Crystal	Symmetry	Functional	Remark	Result
Sc2Ag4Cu2B	#139	DFT-LDA	doubtful: it includes the strain energy of another functional's geometry	energy of formation 0.1 eV/atom
CaIrGe2	#166	GGA-PBEsol	-	lowest optical phonon at the zone centre (negative if imaginary) 79.06 cm⁻¹